| compound | case | method | remark | result |
|---|---|---|---|---|
| reaction chain-C6* → CCCCC* + C* on Ni-terminated δ-Ni2Si(100) (axes b < a < c) | chain-C6: a chain of bare carbon atoms | optB88-vdW//rev-vdW-DF2 | the same calculation in rev-vdW-DF2 missed its lab check; the barrier may be too low, as DFT didn't follow the whole path | activation energy from the adsorbed reactant 1.69 eV |
| dissociation of adsorbed HCOO into adsorbed HCO and O on Mo(110) | - | optB88-vdW//rev-vdW-DF2 | the same calculation in rev-vdW-DF2 missed its lab check | activation energy from the adsorbed reactant 0.19 eV |
| the reaction SiCl* → Cl* + Si* on Si-terminated IrSi(011) (axes b < a < c) | - | optB88-vdW//rev-vdW-DF2 | the same calculation in rev-vdW-DF2 missed its lab check; the saddle is mainly another motion than the bond's breaking | activation energy from the adsorbed reactant 0.36 eV |
| the reaction AlH2Cl* → AlHCl* + H* on W(110) | - | optB88-vdW//rev-vdW-DF2 | the same calculation in rev-vdW-DF2 missed its lab check | activation energy from the adsorbed reactant 0.03 eV; TS energy vs. gas-phase reactant -3.22 eV |
| the reaction Pt(cod)* → Pt* + cod* on Si-terminated PtSi(011) (axes b < a < c) | cod: 1,5-cyclooctadiene | r2SCAN+rVV10//rev-vdW-DF2 | the same calculation in rev-vdW-DF2 missed its lab check; the saddle has no imaginary mode on a rigid slab | activation energy from the adsorbed reactant 1.72 eV |
| reaction Al(Me-amd)* → Al* + Me-amd* on Al/Co-terminated CoAl(110) | Me-amd: N,N'-dimethylacetamidinate | rev-vdW-DF2 | this method missed its lab check; a much lower path may exist; DFT didn't follow the whole path | activation energy from the adsorbed reactant 1.38 eV |
| dissociation of adsorbed BHCl into adsorbed BH and Cl on Cu(111) | - | optB88-vdW//rev-vdW-DF2 | the same calculation in rev-vdW-DF2 missed its lab check | activation energy from the adsorbed reactant 0.46 eV |
| CH$_{3}$CH$_{2}$CH* dissociation into CH$_{3}$CH$_{2}$C* + H* on ScSi(010) (Sc/Si termination, c < a < b setting) | - | optB88-vdW//rev-vdW-DF2 | the same calculation in rev-vdW-DF2 missed its lab check; the program warned about an electronic state | activation energy from the adsorbed reactant 0.88 eV |
| the reaction Ni(PF3)* → Ni* + PF3* on Si-terminated NiSi2(111) | - | optB88-vdW//rev-vdW-DF2 | the same calculation in rev-vdW-DF2 missed its lab check | activation energy from the adsorbed reactant 1.12 eV |
| CH$_{2}$C(CH)CH(a) → CH$_{2}$C(C)CH(a) + H(a) on the (110) face of CsCl-prototype RuSi terminated by both Ru and Si | - | r2SCAN+rVV10//rev-vdW-DF2 | the same calculation in rev-vdW-DF2 missed its lab check | activation energy from the adsorbed reactant 0.66 eV |
| Al(Me-amd)(C$_{2}$H$_{5}$)$_{2}$* dissociation into Al(Me-amd)(C$_{2}$H$_{5}$)* and C$_{2}$H$_{5}$* on Al/Ni-terminated NiAl(110) | Me-amd: N,N'-dimethylacetamidinate | optB88-vdW//rev-vdW-DF2 | the same calculation in rev-vdW-DF2 missed its lab check | activation energy from the adsorbed reactant 0.26 eV; TS energy vs. gas-phase reactant -1.31 eV |
| cyclo[CH(O)CHCHCHCH]* → CHCHCHCHCHO* on Rh(111) | - | RPBE//rev-vdW-DF2 | - | activation energy from the adsorbed reactant 0.68 eV |
| the reaction RuHF4* → RuF4* + H* on Ru(0001) | - | rev-vdW-DF2 | this method missed its lab check; further bonds break past the saddle | activation energy from the adsorbed reactant 0.17 eV |
| Sc(cyclo[CCHCHCHCH])* → Sc* + cyclo[CCHCHCHCH]* on Al/Sc-terminated Al$_{3}$Sc(111) | - | optB88-vdW//rev-vdW-DF2 | the same calculation in rev-vdW-DF2 missed its lab check; the saddle has no imaginary mode on a rigid slab; the program warned about an electronic state; a much lower path may exist; DFT didn't follow the whole path | activation energy from the adsorbed reactant 1.75 eV |
| dissociation of adsorbed NO into adsorbed N and O on Co/Si-terminated CoSi$_{2}$(110) | - | rev-vdW-DF2 | this method missed its lab check | activation energy from the adsorbed reactant 0.26 eV |
| the reaction Ta(CH3)2Cl2* → Ta(CH3)Cl2* + CH3* on Si-terminated TaSi2(10-12) | - | optB88-vdW//rev-vdW-DF2 | the same calculation in rev-vdW-DF2 missed its lab check; the surface itself rearranges; the saddle has no imaginary mode on a rigid slab; the saddle is mainly another motion than the bond's breaking | activation energy from the adsorbed reactant 0.22 eV |
| reaction IrO(MeCp)* → Ir(MeCp)* + O* on Ir(211) | - | r2SCAN+rVV10//rev-vdW-DF2 | the same calculation in rev-vdW-DF2 missed its lab check | activation energy from the adsorbed reactant 0.40 eV |
| dissociation of adsorbed CH$_{3}$CH$_{2}$CH$_{2}$ into adsorbed CH$_{3}$CH$_{2}$CH and H on Mo/N-terminated β-Mo$_{2}$N(001) | - | optB88-vdW//rev-vdW-DF2 | the same calculation in rev-vdW-DF2 missed its lab check | activation energy from the adsorbed reactant 0.64 eV |
| dissociation of adsorbed HCOOH into adsorbed CHOH and O on Ni(111) | - | optB88-vdW//rev-vdW-DF2 | the same calculation in rev-vdW-DF2 missed its lab check | activation energy from the adsorbed reactant 1.08 eV; TS energy vs. gas-phase reactant 0.37 eV |
| SiCl$_{2}$F* ⟶ SiCl$_{2}$* + F* at the Si-terminated (011) facet of RhSi (MnP structure type, lattice constants b < a < c) | - | rev-vdW-DF2 | this method missed its lab check | activation energy from the adsorbed reactant 0.28 eV |
| reaction CH* → C* + H* on Si-terminated HfSi(210) (axes b < c < a) | - | r2SCAN+rVV10//rev-vdW-DF2 | the same calculation in rev-vdW-DF2 missed its lab check | activation energy from the adsorbed reactant 1.84 eV |
| reaction SiCl* → Cl* + Si* on Ni/Si-terminated NiSi(010) (axes b < a < c) | - | r2SCAN+rVV10//rev-vdW-DF2 | the same calculation in rev-vdW-DF2 missed its lab check; the saddle is mainly another motion than the bond's breaking | activation energy from the adsorbed reactant 0.54 eV |
| Al(CH3)Cl2* → AlCl2* + CH3* on Al-terminated RuAl(100) | - | r2SCAN+rVV10//rev-vdW-DF2 | the same calculation in rev-vdW-DF2 missed its lab check | activation energy from the adsorbed reactant 1.33 eV; TS energy vs. gas-phase reactant -0.99 eV |
| splitting of chemisorbed SiH$_{2}$CH$_{3}$ into adsorbed SiHCH$_{3}$ and a hydrogen adatom on Si-terminated Mo$_{5}$Si$_{3}$(110) | - | rev-vdW-DF2 | this method missed its lab check; the barrier may be too low, as DFT didn't follow the whole path | activation energy from the adsorbed reactant 0.62 eV |